Computed values

When triclinic C<sub>14</sub>H<sub>14</sub>N<sub>4</sub>O<sub>6</sub> [No. 2] is calculated with r2SCAN+rVV10, the heat of formation is -0.39 eV per atom. When C7H6AgN5 [P21/c] is calculated with r2SCAN+rVV10, the DOS effective mass m*<sub>DOS</sub> (holes) is 15 mₑ, the effective density of states for holes at T = 300 K is 1.4e+21 per cm³ and the E(VB) − E(VB−1) is 0.00 eV. When cubic InPd<sub>2</sub>Ca [No. 225] is calculated with r2SCAN, the compression modulus is 92 GPa. When monoclinic GaPdTeO<sub>6</sub> [No. 15] is calculated with r2SCAN shifted to the HSE06 gap, the calculated absorption onset relative to the band gap is 0.03 eV, the energy at which direct absorption first reaches 10 per micrometre is 2.10 eV, the direct-transition absorption coefficient α(589 nm) is 11 per μm and the photovoltaic efficiency limit of a 0.5 μm film from direct optical transitions is 29.1 %. We ran HSE06 on triclinic CrIn<sub>2</sub>F<sub>5</sub> [No. 2] and found that its calculated band gap is 1.57 eV. We ran r2SCAN+U on tetragonal U<sub>4</sub>CeO<sub>10</sub> [No. 139] and found that its magnetization is 0.46 T and its spin polarization at E<sub>F</sub> is 100 %. When rhombohedral NpMnCa<sub>2</sub>O<sub>6</sub> [No. 148] is calculated with r2SCAN+U shifted to the HSE06 gap, the ordinary index n<sub>o</sub> at 589 nm (E ⊥ c) is 2.84 and the refractive index n in the crystallographic c direction at λ = 589 nm is 2.82. When C18H12CrF6 [P-1] is calculated with r2SCAN+rVV10, the hole effective mass at 5° from the b axis is 11 mₑ and the hole effective mass at 15° from the a* axis is 43 mₑ. We ran r2SCAN on triclinic AlAg<sub>7</sub>F<sub>12</sub> [No. 2] and found that its principal component of the electric field gradient at the aluminum site is -0.37 ×10²¹ V/m², its EFG asymmetry parameter η at the Al site is 0.25, its Al quadrupolar coupling constant C<sub>Q</sub> (absolute value) is 1.31 MHz and its highest NQR transition frequency for Al is 0.388 MHz. When tetragonal SnIn<sub>2</sub>ZnAs<sub>4</sub> [No. 121] is calculated with r2SCAN+rVV10, the minimum Zn–As interatomic distance is 2.47 Å, the minimum In–As interatomic distance is 2.62 Å and the minimum Sn–As interatomic distance is 2.62 Å. We ran r2SCAN on Cu5Si [P4/mmm] and found that its smallest copper–copper separation d<sub>min</sub> is 2.52 Å and its minimum Cu–Si interatomic distance is 2.55 Å. When monoclinic PuCaGe<sub>2</sub>O<sub>7</sub> [No. 5] is calculated with r2SCAN shifted to the HSE06 gap, the n(589 nm) at 10° from c is 1.79, the refractive index at 589 nm nearly normal to the bc plane is 1.81 and the refractive index at 589 nm in a direction 14° from the b axis is 1.84.